{"compound": "*CH₂C(O)O + *O → *CHC(O)O + *OH on Ru(10-15)", "method": "RPBE//rev-vdW-DF2", "remark": "not checked against measurements", "reaction energy (each species adsorbed separately) [eV]": 0.66}
{"compound": "*MoO(OH)Cl₂ + *H → *MoOCl₂ + *H₂O on Mo(110)", "method": "rev-vdW-DF2", "remark": "this method puts whole depositions too far uphill", "reaction energy (each species adsorbed separately) [eV]": 1.18}